First-principles data

When trigonal Sc3Al2N4 (P-3m1, trigonal) is calculated with DFT (r2SCAN), the energy of formation is -1.70 eV/atom.